First-principles data

Q: What does r2SCAN-D4//ωB97X-D3(BJ) give for the gas-phase dissociative electron attachment e⁻ + ZrCl4(OMe2) → ZrCl3(OMe2) + Cl⁻ (remark: not checked against measurements)?
A: The thermochemical threshold energy at 0 K is 1.20 eV.

Q: What does HSE06-D3//r2SCAN+rVV10 give for atomic fluorine adsorbate on unpassivated Cu2O(111) (surface concentration 0.81E14 cm-2) (remark: not checked against measurements; the gap nearly closes, so it's sensitive to the cell and method; distant slab atoms move, so it may depend on the cell's size; the surface is metastable, as it has a lower form)?
A: The adsorption energy (negative if bound) is -3.51 eV and the adsorption energy (against half a free F2 molecule) is -2.74 eV.

Task: estimate the transition-state theory on RPBE//r2SCAN+rVV10 result for the reaction BCl* → B* + Cl* (decomposition of an adsorbed fragment; the group's Cl moves to a surface Si atom that is bonded to its site) bridging neighbouring atoms of two dimers in one row (Si and Si) on clean Si(001)-(2×1) apart from the reaction site (surface supercell of 2.36 nm²) (remark: r2SCAN+rVV10 missed its lab check on barriers; a state with two lone dangling bonds may have a lower, spin-polarized form; the surface rearranged as it relaxed).
Answer: log10 of the rate constant of crossing the barrier in s⁻¹ (400 °C) 4.9, log10 of the rate constant of crossing the barrier in s⁻¹ (600 °C) 6.8, log10 of the rate constant of crossing the barrier in s⁻¹ (800 °C) 7.9 and log10 of the rate constant of crossing the barrier in s⁻¹ (1000 °C) 8.7

Q: What does PBEsol give for Ruddlesden-Popper-type Sr4Ti3O10 with calcium substituting for 4 of the strontium atoms in 2 formula units (lowest arrangement found, stress-free, space group Aea2, the ideal Ruddlesden-Popper cell's axes a ≤ b, single domain at 0 K and fixed strain) (remark: the same calculation in r2SCAN+rVV10 missed its lab check; the Ruddlesden-Popper cell can't hold tilts that may lower it; the cell is polar, so this may be a frozen ferroelectric's response)?
A: The lowest principal static permittivity is 38.7, the middle principal static permittivity is 115 and the highest principal static permittivity is 140.

Q: What does RPBE//rev-vdW-DF2 give for the reaction C2H4* + O* → CH2CH* + OH* on the Co(0001) surface?
A: The activation barrier from the separately adsorbed reactants is 1.22 eV.

Q: What does B2GP-PLYP-D3(BJ)//ωB97X-D3(BJ) give for the unimolecular decomposition of WO2(OH)2(g) to WO(OH)2(g) and O(g) (remark: not checked against measurements)?
A: The bond dissociation energy at 0 K is 7.16 eV.

Q: What does r2SCAN+rVV10 give for the reaction Ru(tmm)(CO)3 → Ru(tmm)(CO)2* + CO* (Ru(tmm)(CO)3 = tricarbonyl(trimethylenemethane)ruthenium) at a full inhibitor layer of methanesulfonic acid (bound by MeSO3H → CH3SO3* + ½ H2; 5.7 per nm²) on bare ruthenium(0001) (supercell area of 1.57 nm²) (remark: not checked against measurements; a structure isn't fully relaxed; an inhibitor lifts off the surface, over an unknown barrier; from a constrained structure, not a true saddle; includes a rearrangement of the surface; the inhibitors move aside, over an unknown barrier)?
A: The transition-state energy (relative to the separated reactants) is 4.51 eV, the activation barrier (from the adsorbed state) is 4.92 eV and the shift of the transition-state energy by the inhibitor (inhibited less uninhibited surface, each at its best site) is 8.45 eV.

Q: What does HISS give for an O vacancy decorated with NH near the interface of amorphous HfO2 on amorphous InGaZn4O7 (in the amorphous HfO2, 0.2 Å away from interface 1) (remark: one site in one model; a metastable level in HSE06; the passivant doesn't stay bonded at the defect; the same calculation in HSE06 missed its lab check)?
A: The transition level above valence band of amorphous InGaZn4O7 (+1/0) is 1.24 eV.

Q: What does optB88-vdW//rev-vdW-DF2 give for the reaction HN(CH3)2* → N(CH3)2* + H* on Si-terminated C54-TiSi2(111) (remark: the same calculation in rev-vdW-DF2 missed its lab check)?
A: The activation barrier from the adsorbed reactant is 0.91 eV and the energy of the transition state relative to the gas-phase reactant is -0.09 eV.

Task: estimate the rev-vdW-DF2 result for Si_Se in free-standing monolayer 2H-MoSe2.
Answer: most stable charge with Fermi level in mid gap 0.00 e

Task: estimate the r2SCAN-D4//ωB97X-D3(BJ) result for the reaction MoFCl3(g) + e⁻ → MoCl3(g) + F⁻(g) (remark: not checked against measurements).
Answer: thermochemical threshold energy at 0 K 1.58 eV

Q: What does r2SCAN+rVV10 give for Cr(acac)3 adsorbed on hydroxylated α-Al2O3(0001), with 15.3 bridging OH per nm² (molecular adsorption, coverage 0.73 nm⁻²)?
A: The net Bader charge on the adsorbate is 0.01 e, the vacuum level shift on adsorption is -0.45 eV and the magnitude of the adsorbate's Hirshfeld spin moment is 3.01 μB.

Q: What does r2SCAN+rVV10 give for single Li atom on freestanding monolayer 1H-MoTe2 with a V_Mo defect (at its landing site)?
A: The Bader charge of Li is 0.89 e, the Hirshfeld moment of Li is 0.02 μB, the net spin moment is 5 μB and the shortest Li-Te distance is 2.67 Å.

Task: estimate the r2SCAN on r2SCAN+rVV10 geometries result for a surface O atom (bonded to H, and to Al of the adsorbate; accepting an H bond from O; 1.1 Å above the adsorbate-free surface's top heavy atom) beside reacted AlCl (turned into AlClHO (with OH from the slab, on O and Si)) on α-cristobalite SiO2 (101) with silanol number α_OH = 4.9 nm⁻² (single silanols) (areal coverage of 0.61 per square nanometer) (remark: other products may be lower).
Answer: Bader charge of O (ground state) -1.46 e and Bader charge of O (with the core hole, counting its charge) -0.85 e

Q: What does PBEsol on HSE06 geometries give for a Hf vacancy in ordered Hf0.5Zr0.5O2 [Pc] (polar orthorhombic phase, Hf and Zr in alternate (001) planes, charge -3, spin 1/2, about C1 symmetry, nucleus: Hf with 7 O at 2.02 to 2.24 Å, 2.11 Å from the atom with the most spin) (remark: this charge is never the stable one; the isotropic part lacks core polarization)?
A: The isotropic ¹⁷⁷Hf hyperfine coupling a is -17.2 MHz and the axial ¹⁷⁷Hf hyperfine coupling b (A∥ = a + 2b) is 1.51 MHz.

Task: estimate the harmonic transition-state theory on rev-vdW-DF2 result for IrCl(CO)2(a) → IrCl(CO)(a) + CO(a) on the iridium (111) surface (remark: this method missed its lab check on barriers).
Answer: log10 of the forward rate constant in s⁻¹ (200 °C) 8.8, log10 of the forward rate constant in s⁻¹ (300 °C) 9.6, log10 of the forward rate constant in s⁻¹ (400 °C) 10.1 and log10 of the backward rate constant in s⁻¹ (300 °C, per site at unit coverages) 6.1

Q: What does CCSD(T)//ωB97X-D3(BJ) give for gaseous Hf(NCO)2 (name: bis(isocyanato)hafnium) (remark: not checked against measurements)?
A: The vertical ionization energy is 7.76 eV, the adiabatic ionization energy is 7.27 eV, the vertical electron affinity is 1.07 eV, the adiabatic electron affinity is 1.29 eV and the anion vertical detachment energy is 1.65 eV.

Task: estimate the PBEsol result for magnesium- and titanium-codoped wurtzite GaN, with 16.7% and 16.7% of cation sites occupied, respectively ((0001) film, 0% biaxial strain, one Ga32Mg8Ti8N48 SQS, single-domain) (remark: the same calculation in r2SCAN+rVV10 missed its lab check).
Answer: piezoelectric constant d33,f of a clamped film (along its normal) 4.17 pm/V

Task: estimate the r2SCAN + Boltzmann transport with a constant relaxation time result for YGaI [P-3m1] (relaxed using the r2SCAN functional) (remark: this method missed its lab check on Hall coefficients for a constant mean free path; without dispersion, so weakly bound layers or chains may lie too far apart; so anisotropic that a polycrystal's value can lie far from the mean).
Answer: ordinary weak-field Hall coefficient at 295 K (negative if electron-like) (field along a) 47.5 ×10⁻¹⁰ m³/C, ordinary weak-field Hall coefficient at 295 K (negative if electron-like) (field along c) -56.5 ×10⁻¹⁰ m³/C and ordinary weak-field Hall coefficient at 295 K (negative if electron-like) (averaged over directions) 12.8 ×10⁻¹⁰ m³/C

Q: What does scalar-relativistic r2SCAN give for an isolated system of one neutral boron atom and one neutral hafnium atom (pair potential normalized to the Coulomb repulsion of the bare nuclei, lowest electronic state obtained) (remark: not checked against measurements; lacks spin-orbit coupling, which matters here)?
A: The screening function (1.3 Å apart) is 0.00192, the screening function (1.4 Å apart) is 0.00106, the screening function (1.5 Å apart) is 0.000423, the screening function (1.6 Å apart) is -7.5e-05 and the screening function (1.8 Å apart) is -0.000735.

Q: What does HSE06 give for Ga on Zn's site next to a vacancy of In in InGaZnO4 [P2/m] (Ga and Zn ordered in rows, charge -1, spin 1/2, on the In site with 6 O at a mean 2.19 Å, about Cs symmetry, nucleus: Ga with 5 O at 1.85 to 2.17 Å, 4.63 Å from the atom with the most spin, mean of 2 alike)?
A: The quadrupole coupling eQVzz/h of ⁶⁹Ga is -15.4 MHz, the field-gradient asymmetry η is 0.85 and the net spin on the atom (in its Voronoi cell) is 0.000 electrons.

Task: estimate the r2SCAN+rVV10 result for tBuNH2 adsorbed on bare RuAl(110) (molecular adsorption, coverage 1.00 nm⁻²).
Answer: deformation energy of the surface 0.09 eV, deformation energy of the adsorbate 0.07 eV, interaction energy of the deformed adsorbate and surface -1.64 eV and nonlocal dispersion term of the adsorption energy -0.41 eV

Q: What does transition-state theory on r2SCAN+rVV10 (no better than guessing on published processes) give for the initial uptake of HfCl4 after the inhibitor acetic acid (100 Pa; a layer with a one-molecule gap in each cell wherever it stays) on bare Pt(111) versus amorphous SiO2 with 4.1 OH per nm² (precursor at 10 Pa) (remark: this method missed its lab check on sticking probabilities; first steps on ideal surfaces, not a film's selectivity; one patch of a glass that a learned potential made; the limits are for a further step that takes 1 s or no time; the slab has a lower form; this approach missed its lab check on selectivity; uptake on Pt(111) is rough; uptake on SiO2 may be too low)?
A: The lower limit of log10 of the uptake rate on Pt(111) over that on SiO2 (250 °C) is -2.1 and the upper limit of log10 of the uptake rate on Pt(111) over that on SiO2 (250 °C) is 0.2.

Q: What does r²SCAN give for the (11-22)[1-100] symmetric tilt grain boundary in hcp Re (remark: not checked against measurements)?
A: The work of separation is 6.84 J/m².

Q: What does r2SCAN+rVV10 give for one Ne atom on free-standing graphene with a six-atom hole (one ring) (in its physisorption well)?
A: The distance from the sheet's mid-plane is 1.88 Å, the lateral distance from the defect's centre is 0.02 Å, the Bader charge of Ne is -0.02 e, the shortest distance from the guest Ne to the sheet's C is 3.46 Å, the largest displacement of an atom of the sheet is 0.01 Å and the net spin moment is 0.00 μB.

Task: estimate the r2SCAN+rVV10 result for O-for-S substitution in suspended single-layer SnS with puckered (phosphorene-like) structure (remark: the carrier is lower when delocalised; one charge is never the lowest in HSE06 (negative U); such values missed their lab check).
Answer: transition level above valence band (+1/0) -0.51 eV, transition level below conduction band (+1/0) 2.38 eV and transition level relative to the vacuum level (+1/0) -5.47 eV

Q: What does r2SCAN+rVV10 give for cubic rocksalt (B1) AlN with 8.33% lanthanum substitution on the cation sublattice (stress-free, Al44La4N48 SQS supercell, one configuration) (remark: this method missed its lab check)?
A: The energy relative to the wurtzite phase is 405.9 meV per formula unit.

Q: What does HSE06 on r2SCAN+rVV10 geometries give for antipolar Pbca HfO2 with a cation-site Sn fraction of 3.12% and an uncompensated O-site vacancy fraction of 3.12% (stress-free, Hf31SnO62 SQS supercell, one configuration) (remark: not checked against measurements)?
A: The energy relative to the polar Pca21 phase is -2.7 meV per formula unit.

Task: estimate the one-shot HSE06 on r2SCAN+rVV10 orbitals and geometries result for a freestanding (001)-oriented ZrO2 thin film 6 cation layers thick, cut from the ferroelectric orthorhombic Pca2_1 phase (1 N on O sites at the positive face and as many added H⁺ at the negative face per 27 Å² cell, polar c axis) (remark: not checked against measurements; rough, as the bare film leaves this phase).
Answer: energy change from the bare film (per pair of charges put on the faces, taking up NH3 and giving off H2O, negative if favorable) 2.327 eV

Q: What does r2SCAN+rVV10 give for a free-standing (101)-oriented film of polar orthorhombic HfO2 (Pmn21, 8 cation layers thick) (indices referred to a 3.4 × 5.1 × 3.8 Å cell, clean surfaces, faces labeled by the as-cut polarization) (remark: not checked against measurements; the film left that phase as it relaxed, and what it became depends on the search)?
A: The spacing between cation layers 1 and 2 (counted from the polarization's positive face) is 2.718 Å, the spacing between cation layers 2 and 3 (counted from the polarization's positive face) is 2.624 Å, the spacing between cation layers 3 and 4 (counted from the polarization's positive face) is 2.635 Å, the spacing between cation layers 4 and 5 (counted from the polarization's positive face) is 2.631 Å, the spacing between cation layers 5 and 6 (counted from the polarization's positive face) is 2.596 Å and the spacing between cation layers 6 and 7 (counted from the polarization's positive face) is 2.571 Å.

Task: estimate the HSE06 on r2SCAN geometries result for an H atom (nearest O at 1.005 and 2.96 Å; its O has Ga at 1.89 Å (which has 4 O), Ga at 2.05 Å (5 O)) at interstitial H (charge 0; as a hydroxyl; nearest metals Ga at 2.1 Å, Ga at 2.4 Å, Ga at 2.6 Å, Ga at 2.9 Å and Ga at 3.4 Å) in Ga2O3 (amorphous) (remark: a learned potential made the glass; this form is never the stable one in HSE06).
Answer: net s spin on the atom (in its PAW sphere) 0.000 electrons

Task: estimate the detailed balance with unit sticking on rev-vdW-DF2 result for the AlF adsorbate on Mo(111) (remark: this method missed its lab check on binding energies).
Answer: log10 of the desorption rate constant in s⁻¹ (200 °C) -16.0, log10 of the desorption rate constant in s⁻¹ (300 °C) -10.4 and log10 of the desorption rate constant in s⁻¹ (400 °C) -6.5